Simulation summary

With r2SCAN, we obtain for glassy Ni0.5B0.4W0.1 (remark: a learned potential made the glass) a harmonic specific heat at 100 K of 0.178 J/(g K), a harmonic specific heat at 150 K of 0.258 J/(g K), a harmonic specific heat at 200 K of 0.314 J/(g K), a harmonic specific heat at 250 K of 0.354 J/(g K), a harmonic specific heat at room temperature of 0.382 J/(g K) and a harmonic specific heat at 400 K of 0.417 J/(g K).
Calculations on glassy Sn0.53Zn0.47O1.53 with r2SCAN+rVV10 (remark: a learned potential made the glass) yield a harmonic specific heat at 100 K of 0.185 J/(g K), a harmonic specific heat at 150 K of 0.268 J/(g K), a harmonic specific heat at 200 K of 0.332 J/(g K), a harmonic specific heat at 250 K of 0.379 J/(g K), a harmonic specific heat at room temperature of 0.414 J/(g K) and a harmonic specific heat at 400 K of 0.457 J/(g K).
Calculations on glassy Ag19Se81 with r2SCAN+rVV10 (remark: a learned potential made the glass) yield a harmonic specific heat at 100 K of 0.226 J/(g K), a harmonic specific heat at 150 K of 0.258 J/(g K), a harmonic specific heat at 200 K of 0.273 J/(g K), a harmonic specific heat at 250 K of 0.280 J/(g K), a harmonic specific heat at room temperature of 0.285 J/(g K) and a harmonic specific heat at 400 K of 0.289 J/(g K).
Calculations on amorphous Si oxynitride with 83% N with r2SCAN+rVV10 (remark: a learned potential made the glass) yield a harmonic specific heat at 100 K of 0.162 J/(g K), a harmonic specific heat at 150 K of 0.312 J/(g K), a harmonic specific heat at 200 K of 0.454 J/(g K), a harmonic specific heat at 250 K of 0.579 J/(g K), a harmonic specific heat at room temperature of 0.686 J/(g K) and a harmonic specific heat at 400 K of 0.848 J/(g K).
Calculations on glassy Si0.57Zr0.22Mg0.21OxNy (N/(N+O) = 0.05) with r2SCAN+rVV10 (remark: a learned potential made the glass) yield a harmonic specific heat at 100 K of 0.232 J/(g K), a harmonic specific heat at 150 K of 0.370 J/(g K), a harmonic specific heat at 200 K of 0.483 J/(g K), a harmonic specific heat at 250 K of 0.574 J/(g K), a harmonic specific heat at room temperature of 0.646 J/(g K) and a harmonic specific heat at 400 K of 0.751 J/(g K).
With r2SCAN+rVV10, we obtain for an amorphous solid of 15.0% Ga, 25.0% Ge, 60.0% Se by atoms (remark: a learned potential made the glass) a harmonic specific heat at 500 K of 0.322 J/(g K) and a harmonic specific heat at 600 K of 0.324 J/(g K).
With r2SCAN+rVV10, we obtain for glassy Ge28Sb19Se25Te28 (remark: a learned potential made the glass) a harmonic specific heat at 100 K of 0.194 J/(g K), a harmonic specific heat at 150 K of 0.222 J/(g K), a harmonic specific heat at 200 K of 0.234 J/(g K), a harmonic specific heat at 250 K of 0.240 J/(g K), a harmonic specific heat at room temperature of 0.244 J/(g K) and a harmonic specific heat at 400 K of 0.247 J/(g K).
Calculations on glassy Al0.55B0.26Si0.19OxNy (N/(N+O) = 0.05) with r2SCAN+rVV10 (remark: a learned potential made the glass) yield a harmonic specific heat at 500 K of 1.05 J/(g K) and a harmonic specific heat at 600 K of 1.12 J/(g K).
With r2SCAN, we obtain for a-Co34Fe51Ta15 (remark: a learned potential made the glass; some cells are partly ordered) a harmonic specific heat at 500 K of 0.319 J/(g K) and a harmonic specific heat at 600 K of 0.322 J/(g K).
Calculations on glassy Si–C–H (52 at.% Si, 23 at.% C and 25 at.% H, density 2.187 g/cm³) with r2SCAN+rVV10 (remark: a learned potential made the glass) yield a harmonic specific heat at 500 K of 1.08 J/(g K) and a harmonic specific heat at 600 K of 1.15 J/(g K).
Calculations on glassy La0.54Al0.46O1.5 with r2SCAN+rVV10 (remark: a learned potential made the glass) yield a harmonic specific heat at 100 K of 0.187 J/(g K), a harmonic specific heat at 150 K of 0.273 J/(g K), a harmonic specific heat at 200 K of 0.337 J/(g K), a harmonic specific heat at 250 K of 0.386 J/(g K), a harmonic specific heat at room temperature of 0.422 J/(g K) and a harmonic specific heat at 400 K of 0.469 J/(g K).
Calculations on a-B24Fe56Ti20 with r2SCAN (remark: a learned potential made the glass) yield a harmonic specific heat at 500 K of 0.537 J/(g K) and a harmonic specific heat at 600 K of 0.547 J/(g K).
With r2SCAN+rVV10, we obtain for amorphous Sn80In14Si6 oxide (remark: a learned potential made the glass) a harmonic specific heat at 500 K of 0.451 J/(g K) and a harmonic specific heat at 600 K of 0.467 J/(g K).
Calculations on glassy Si0.4Al0.31Hf0.29O1.845 with r2SCAN+rVV10 (remark: a learned potential made the glass) yield a harmonic specific heat at 100 K of 0.169 J/(g K), a harmonic specific heat at 150 K of 0.265 J/(g K), a harmonic specific heat at 200 K of 0.344 J/(g K), a harmonic specific heat at 250 K of 0.409 J/(g K), a harmonic specific heat at room temperature of 0.461 J/(g K) and a harmonic specific heat at 400 K of 0.536 J/(g K).
Calculations on glassy Sn0.76Zn0.14In0.1O1.81 with r2SCAN+rVV10 (remark: a learned potential made the glass) yield a harmonic specific heat at 100 K of 0.161 J/(g K), a harmonic specific heat at 150 K of 0.240 J/(g K), a harmonic specific heat at 200 K of 0.302 J/(g K), a harmonic specific heat at 250 K of 0.348 J/(g K), a harmonic specific heat at room temperature of 0.381 J/(g K) and a harmonic specific heat at 400 K of 0.424 J/(g K).
With r2SCAN, we obtain for amorphous Co59B29Ga7C5 (remark: a learned potential made the glass) a harmonic specific heat at 500 K of 0.530 J/(g K) and a harmonic specific heat at 600 K of 0.543 J/(g K).